First-principles data

Formula & Space group & Case & Functional & Remark & Isotropic ¹³⁹La hyperfine coupling a [MHz] & Axial ¹³⁹La hyperfine coupling b (A∥ = a + 2b) [MHz] \\
\hline
hexagonal La2O3 & P-3m1 & Cr on La's site, charge -2, spin 5/2, about C1 symmetry, nucleus: La with 8 O at 2.35 to 2.92 Å, 5.52 Å from the atom with the most spin & PBEsol on HSE06 geometries & hardly checked against measurements for such a metal; this charge is never the stable one; the ground state is unsure; the isotropic part lacks core polarization & 2.96 & 0.31 \\